| crystal | system | theory | remark | distance between the nitrogen solute and its closest iridium neighbor [Å] | Bader charge of the N solute [e] | Voronoi volume of the N solute [Å^3] |
|---|---|---|---|---|---|---|
| interstitial N at the metastable form of the coincidence interface of IrAl(110) with O-terminated α-quartz SiO2(0001) | most stable site, one solute atom per 1.27 nm², matched at 10:6 surface cells, rotated by 0°, SiO2 strained by 1.4% and -0.6% | r²SCAN | an idealized interface, with no sites tried inside the SiO2; the partner has distorted; the clean interface may be only metastable; the host has moments that may be an artifact | 1.84 | -0.77 | 15.6 |